Simulation summary

According to HSE06+D3, diphosphorus trisulfide in P21/c, #14 has a computed bandgap energy of 3.01 eV.
According to HSE06, Y2HfO5 in Pnma, #62 has a computed Eg (direct) of 4.71 eV.
At the r2SCAN's bands fitted to HSE06's (with spin-orbit coupling) level, Ag2MgSiTe4 in I-4, #82 shows an Eg used (HSE06+SOC) of 1.59 eV.
According to r2SCAN+rVV10, a (001)-oriented surface of TaAl5 in P4/nmm, #129 has an E_surf of 1.29 J m-2.
At the r²SCAN level, BaCd2O3 in Imm2, #44 shows a volume per atom of 16.0 Å³/atom.
According to r2SCAN+rVV10, AgPO4 in C2/c has a max. AOFM for longitudinal acoustic waves of 32.08 10⁻¹⁵ s³/kg, a maximum Brillouin figure of merit n⁷p²/(ρv) of 812 10⁻⁹ m² s/kg, a dn_avg/dP of 11.33 10⁻³ per GPa and a max. stress optical coefficient (SOC) of 160.52 per TPa.
At the r²SCAN level, Y4Ir7Ge6 in Im-3m shows a modulus of rigidity of 104 GPa and a Young's modulus E of 260 GPa.
At the r²SCAN level, Hf5NiSb3 in P63/mcm, #193 shows a modulus of rigidity of 68 GPa and a Young's modulus E of 173 GPa.
At the HSE06 level, magnesium thiochromite in C2/m, #12 (temperature: 300, grain: 50) (remark: without scattering by spins) shows a lattice contribution to the thermal conductivity at 300 K, maximum over all directions (Boltzmann transport, HSE06) of 15.49 W/mK, a mean phonon thermal conductivity κph at 300 K for isotopically pure material (Boltzmann transport, HSE06) of 10.56 W/mK, a κph(300 K) along a from HSE06 Boltzmann transport calculations of 5.60 W/mK, a lattice thermal conductivity κb at 300 K from HSE06 BTE calculations of 15.49 W/mK and a κL along c at 300 K (HSE06, phonon BTE) of 10.81 W/mK.
At the r²SCAN level, Dy3CuO in Cmcm shows a defect-free London length λL calculated with r2SCAN, including the spin-orbit correction if any of 85 nm, an intrinsic coherence length ξ0 (r²SCAN, SOC-corrected where applicable) of 905 nm, an electron–phonon coupling constant times mean square phonon energy (r2SCAN, including any spin–orbit correction) of 111 meV² and a r2SCAN logarithmically averaged phonon energy ħω_log, with the spin-orbit coupling correction if any of 12.1 meV.
According to r²SCAN, spinel disilver tungstate has a max. AOFM for longitudinal acoustic waves of 23.55 10⁻¹⁵ s³/kg, a maximum Brillouin figure of merit n⁷p²/(ρv) of 339.4 10⁻⁹ m² s/kg, a dn_avg/dP of 12.28 10⁻³ per GPa and a max. stress optical coefficient (SOC) of 33.96 per TPa.
According to r²SCAN, a (111)-oriented surface of CsCl-type ScAg has a vacuum work function of 3.21 eV.